Simulation summary

vdW-DF-cx gives TaC (P6̄2m, no. 189) a density of states within about 0.2 eV of the Fermi level of 0.650 states/eV per atom.

r2SCAN+rVV10 predicts that CoCs₃F₆ (Fm3̄m, no. 225) (remark: not the ground state) has a formation energy of -2.73 eV/atom.

SevenNet-0 (machine-learned potential) gives Ba2MgB6O12 (R-3) a formation energy of -2.71 eV/atom.

GGA-PBE predicts that Co₃WSi₈ (Cmmm, no. 65) has a volume of 13.8 Å³/atom.